{"compound": "Mg3Se2Te", "space_group": "#156", "system": "+1.5% biaxial strain in the (0001) plane", "method": "HSE06", "calculated direct band gap [eV]": 2.615}
{"compound": "AlBN2", "space_group": "#12", "system": "at 3 GPa", "method": "HSE06@PBE", "calculated direct band gap [eV]": 4.181}